Computed values

Formula; System; Functional; Remark; r(Al···O) of the scissile bond in the transition structure [Å]; Modulus of the imaginary harmonic frequency of the transition structure on a rigid slab [cm-1]; net adsorbate charge at the transition state from Bader analysis [e]; Zero-point energy contribution to the forward activation barrier [eV]
surface reaction Al(C2H5)2(acac)(ads) → Al(C2H5)2(ads) + acac(ads) on Al/Ir-terminated IrAl(110); acac: acetylacetonate; rev-vdW-DF2; the barrier may be far too high, as the path may not begin at the reactant's lowest pose; 3.55; 34; -0.70; -0.07
the reaction AlH(hfac)* → AlH* + hfac* on Al-terminated θ-CuAl2(001); hfac: hexafluoroacetylacetonate; rev-vdW-DF2; "the barrier may be too low, as DFT didn't follow the whole path; DFT didn't follow the whole path"; 2.66; 27; -1.94; -0.07